| Crystal | System | Functional | Remark | Result |
|---|---|---|---|---|
| Ce-doped tetragonal Hf0.5Zr0.5O2 (P42/nmc) with 6.25% of the cation sites substituted | stress-free, one quasi-random Hf15Zr15Ce2O64 cell | DFT (PBEsol) | not checked against measurements | average high-frequency dielectric constant ε∞ 5.56 |
| reaction Al(dmap)Cl2* → AlCl2* + dmap* on Al/Ni-terminated NiAl(110) | dmap: 1-dimethylamino-2-propoxide | harmonic transition-state theory on r2SCAN+rVV10//rev-vdW-DF2 | the same calculation in rev-vdW-DF2 missed its lab check on barriers; an adsorbate has partly split; DFT didn't follow the whole path | log₁₀ of the forward rate constant kf (s⁻¹) at 200 °C -0.1; log₁₀ of the forward rate constant kf (s⁻¹) at 300 °C 2.2; log₁₀ of the forward rate constant kf (s⁻¹) at 400 °C 3.9 |
| hydroxylated m-ZrO2(-111), bridging OH coverage 4.5 nm⁻² | reaction O-H* + Ru(EtCp)2 → O-Ru(EtCp)* + EtCpH (Ru(EtCp)2 = bis(ethylcyclopentadienyl)ruthenium) at a full inhibitor layer of trimethoxy(propyl)silane (bound by Si(nPr)(OMe)3 + H* → SiC5H13O2* + CH4O; 2.3 per nm²), 1.33 nm² cell, gas at 10 Pa | transition-state theory on r2SCAN+rVV10 | not checked against measurements; from a constrained structure, not a true saddle; with estimated vibrations | Arrhenius activation energy for reaction from the adsorbed state (250 °C) 4.59 eV; lg(A/s⁻¹) for the forward reaction of the adsorbed reactant, T = 250 °C 12.5; log10 of the first-order rate constant for reaction of the adsorbed species, in s⁻¹, at 250 °C -31.7; log10 of the reactive uptake coefficient at 250 °C -44.4 |
| gaseous SnCl2(OtBu) | name: (tert-butoxo)dichlorotin | ωB97M-V//ωB97X-D3(BJ) | not checked against measurements; the ion is at best metastable | AIE 8.00 eV |
| the aqueous cleavage of the Sn-O bond of Sn(OH)3-OSi(OH)3 (a cluster model of a silicate of Sn) by HF2⁻ | 3 further explicit waters, etchant at 1 mol/L, a path on which the metal first binds the new group | r2SCAN-D4/SMD//B3LYP-D4 | this method missed its lab check; the change with temperature is unreliable; the metal has fewer neighbors than in many solids, so may react far more easily than its film; the metal may hold too few waters; ωB97M-V's barriers on metals are below measured ones; forms with a further bridge, which can be much lower, were left out | base-10 logarithm of the per-bond Eyring rate in s⁻¹ at 80 °C and an etchant concentration of 1 mol L⁻¹ 5.4 |
| gas-phase reaction NbCp(CO)4 → Nb(CO)4 + Cp | - | optB88-vdW//PBE0-D3(BJ) | not checked against measurements | 298 K enthalpy of reaction 434.7 kJ/mol |
| the gas-phase dissociation Al(CH2SiMe3)Cl2 → AlCl2 + CH2SiMe3 | - | r2SCAN-D4//ωB97X-D3(BJ) | not checked against measurements | 0 K bond dissociation energy 3.39 eV |
| an isolated pair of neutral P and Y atoms | lowest electronic state found | scalar-relativistic r2SCAN | - | E_HOMO at R = 0.5 Å -4.52 eV; E_HOMO at R = 0.6 Å -4.58 eV; E_HOMO at R = 0.7 Å -4.61 eV; E_HOMO at R = 0.8 Å -3.92 eV; E_HOMO at R = 0.9 Å -4.12 eV; E_HOMO at R = 1 Å -2.95 eV |
| gas-phase negative ion formation via e⁻ + MoHCl → MoCl + H⁻ | - | ωB97M-V//ωB97X-D3(BJ) | not checked against measurements | thermochemical reaction threshold ΔE(0 K) 1.71 eV |
| Zr(CH3) adsorbed on Si-terminated ZrSi2(021) (axes c < a < b) | - | rev-vdW-DF2 | this method missed its lab check | energy of formation from Zr(s), CH4(g) and H2(g) -0.29 eV |
| unimolecular gas-phase decomposition of BH(OH2) to BH + H2O | - | B2GP-PLYP-D3(BJ)//ωB97X-D3(BJ) | not checked against measurements; a structure keeps a stray imaginary mode; the neutral has a lower form | 0 K bond dissociation energy 0.30 eV |
| non-crystalline In-Zn oxide of metal composition In:Zn = 1:1 | In atom (bonded to 6 O; 2.72 Å from the defect) at an O vacancy (charge +2; the missing O was bonded to 4 In; nearest metals In at 2.1 Å, In at 2.3 Å, In at 2.6 Å, In at 2.7 Å and Zn at 3.0 Å) | HSE06 on r2SCAN geometries | such values missed their lab check, which had only other elements; a learned potential made the glass; includes a lasting rearrangement of the glass | C_Q (e²qQ/h) of ¹¹⁵In 208 MHz |
| polar orthorhombic (space group No. 29) ZrO2 co-substituted with Y (12.5% of cation sites) and Ti (6.25% of cation sites) plus compensating O-site vacancies (3.12% of O sites) | stress-free, one quasi-random Zr26Y4Ti2O62 cell, single domain, axis 1 the long one and 3 along the polarization as counted from fluorite | hybrid DFT (HSE06) | not checked against measurements; the polar phase is strongly distorted | C11 336 GPa; C22 389 GPa; C33 390 GPa; C23 126 GPa; C13 100 GPa; C12 130 GPa |
| 2-atom Rh cluster on β-Si3N4(0001) with 6.0 Si-H and 6.0 NH per nm² | lowest form found, including any reaction with the surface | rev-vdW-DF2 | the same calculation in r2SCAN+rVV10 missed its lab check; it reacts with the surface, and a lower structure may well be missing | binding energy per atom relative to isolated adatoms (positive = bound) 0.76 eV; formation energy per metal atom (reference: bulk metal) 2.08 eV; per-atom atomization energy of the supported cluster, to free atoms and the bare surface 4.03 eV |
| a Si vacancy with added 4 H near the interface of SiO2 on Si(001) (model 3) | 3.4 Å into the Si from interface 1 | HISS | one site in one model; shallow levels aren't counted | stable charge state throughout the Si band gap 0.00 e |
| an isolated pair of neutral P and Lu atoms | lowest electronic state found | scalar-relativistic r2SCAN | - | E_HOMO at R = 0.25 Å -4.49 eV; E_HOMO at R = 0.3 Å -5.10 eV; E_HOMO at R = 0.35 Å -4.90 eV; E_HOMO at R = 0.4 Å -3.68 eV; E_HOMO at R = 0.45 Å -4.15 eV; E_HOMO at R = 0.5 Å -3.69 eV |
| dissociative ionization of gaseous C2HF into C2H + F⁺ + 2 e⁻ by electron impact | parent molecule: fluoroacetylene | ωB97M-V//ωB97X-D3(BJ) | - | thermochemical reaction threshold ΔE(0 K) 23.18 eV |
| gas-phase dissociative electron attachment e⁻ + RuCpCl(CO)2 → RuCpCl(CO)⁻ + CO | - | ωB97M-V//ωB97X-D3(BJ) | not checked against measurements | thermochemical reaction threshold ΔE(0 K) -0.31 eV |
| NaCl-type MgO with 2 Be substituted for Mg per 16 formula units | one quasi-random cell, (001) film at +1% biaxial strain, space group P1 | r2SCAN+rVV10 | not checked against measurements | relative contribution of O orbitals to the VB edge 0.97; O weight at the conduction band minimum (CBM) 0.50; Mg weight at the conduction band minimum (CBM) 0.40; Be weight at the conduction band minimum (CBM) 0.10 |
| Ru(0001) surface, no adsorbates or surface termination groups | reaction Ti(NMe2)3* → Ti(NMe2)2* + NMe2* (further dissociation; following Ti(NMe2)4 → Ti(NMe2)3* + NMe2*; the grafted Ti is bonded to three Ru of the surface), 1.01 nm² cell | transition-state theory on r2SCAN+rVV10 | not checked against measurements | log10 of the rate constant in s⁻¹ at 100 °C 4.0; log10 of the rate constant in s⁻¹ at 200 °C 5.9; log10 of the rate constant in s⁻¹ at 300 °C 7.1; log10 of the rate constant in s⁻¹ at 400 °C 8.0 |
| Σ3 (22-1)/(001)[1-10] asymmetric tilt grain boundary in L12 Al3Sc | - | DFT (PBEsol) | not checked against measurements | EGB 0.877 J/m² |
| pyrrole adsorbed on bare Cu2O(111) | coverage 0.81 per nm², intact | rev-vdW-DF2//r2SCAN+rVV10 | the surface is metastable, as it has a lower form | adsorption energy, defined as E(adsorbate/surface) − E(surface) − E(free adsorbate) -1.51 eV |
| single gas-phase pair of neutral Ne and Se atoms | lowest electronic state found, spin-unrestricted | scalar-relativistic r2SCAN | - | ⟨S**2⟩ at r = 2.8 Å 2.01; ⟨S**2⟩ at r = 3 Å 2.01 |
| Al/Co-terminated CoAl(110): Al(Me-amd)Cl2* -> AlCl2* + Me-amd* | Me-amd: N,N'-dimethylacetamidinate | rev-vdW-DF2 | this method puts whole depositions too far uphill | reaction energy for separately adsorbed reactants and products 0.09 eV |
| hydroxylated α-Al2O3(0001) surface with 15.3 bridging OH groups per nm² | band of the antisymmetric deformation of CH3 bonded to N (mixed with the antisymmetric deformation of CH3 bonded to Si; 4 modes per cell) at the reacting site after the step O-H* + SiMe2(NMe2)2 → O-SiMe2(NMe2)* + HNMe2, 1.4 nm² cell | DFT (PBEsol) | not checked against measurements; the product may have lower forms; rough, from few k-points | absolute IR intensity A per cell (E ∥ surface, both directions summed) 42 km/mol |
| H-passivated Si(110) surface with one H bonded to each top-layer Si | band of the Si-H stretch of SiH bonded to three Si (4 modes per cell) at the reacting site after the step Si-H* + MoO2Cl2 → Si-MoO2Cl* + HCl, 1.3 nm² cell | rev-vdW-DF2 | the product may have lower forms | harmonic vibrational frequency (intensity-weighted average) 2094 cm^-1 |
| Sc-alloyed layered hexagonal GaN (buckling fixed at zero) with an overall Sc cation fraction of 25% and doped and undoped layers alternating along the c axis | stress-free, Ga36Sc12N48 cell | DFT (r2SCAN) | not checked against measurements | energy relative to the wurtzite phase 295.6 meV per formula unit |
| reaction Mo(PhEt)2(g) → Mo(s) + 3/2 cyclo[C(CHCH2)CHCHCHCHCH](g) + 2 C2H4(g) | PhEt: ethylbenzene | RPBE//rev-vdW-DF2 | this method missed its lab check, putting depositions too far uphill | ZPE-uncorrected reaction energy (electronic energies only) 0.77 eV; free energy change of the reaction at 200 °C, 1 bar of each gas -1.61 eV; free energy change of the reaction at 300 °C, 1 bar of each gas -2.07 eV; free energy change of the reaction at 400 °C, 1 bar of each gas -2.53 eV |
| elementary step SiF2CH3* → SiFCH3* + F* on the Si-terminated (011) surface of MnP-type RhSi (axes b < a < c) | - | r2SCAN+rVV10//rev-vdW-DF2 | the same calculation in rev-vdW-DF2 missed its lab check; the saddle has no imaginary mode on a rigid slab | energy barrier for the surface reaction from the adsorbed initial state 0.04 eV |
| an O vacancy in a stack of amorphous HfO2 between TaN(001) electrodes with 4.8 more O per nm² | 4.1 Å from the electrode's outer plane at interface 1, in the amorphous HfO2, at a site bonded to 3 Hf, 8.0×10¹³ per cm² | hybrid DFT (HSE06) | one site in one model; includes a wider rearrangement of the stack; only its sign was checked against measurements | electron barrier shift (positive for an increase in effective work function) -0.31 eV |
| fluorine-functionalized amorphous SiO2 at a coverage of 4.1 F/nm² | reaction SiMe3(NMe2) → SiMe3* + NMe2* (opening one of the surface's Si-O bonds; SiMe3(NMe2) = (dimethylamino)trimethylsilane), 1.45 nm² cell, gas at 10 Pa | transition-state theory on optB88-vdW//r2SCAN+rVV10 | r2SCAN+rVV10 missed its lab check on sticking probabilities; an unconfirmed saddle; one patch of a glass that a learned potential made; the slab has a lower form; with estimated vibrations | Arrhenius activation energy for reaction from the adsorbed state (250 °C) 1.19 eV; log10 of the first-order rate constant for reaction of the adsorbed species, in s⁻¹, at 250 °C -1.0; base-10 logarithm of the reverse rate coefficient in s⁻¹ at 250 °C -4.7; log10 of the reactive uptake coefficient at 250 °C -11.4 |
| gas-phase ligand exchange Ru(Me-amd)2(CO)2 + AlH3 → RuH(Me-amd)(CO)2 + AlH2(Me-amd) | Me-amd: N,N'-dimethylacetamidinate | transition-state theory with Eckart tunneling on PW6B95-D3(BJ)//ωB97X-D3(BJ) | not checked against measurements; in ωB97M-V at 300 °C it's limited by collisions, so only an upper bound; one step's saddle wasn't found in DFT; overstated, as the saddle lies below the reactants | log10 of the bimolecular rate constant in cm³/(molecule·s) at 100 °C (high-pressure limit) -9.4; log10 of the bimolecular rate constant in cm³/(molecule·s) at 200 °C (high-pressure limit) -9.3; log10 of the bimolecular rate constant in cm³/(molecule·s) at 300 °C (high-pressure limit) -9.3; log10 of the bimolecular rate constant in cm³/(molecule·s) at 400 °C (high-pressure limit) -9.3 |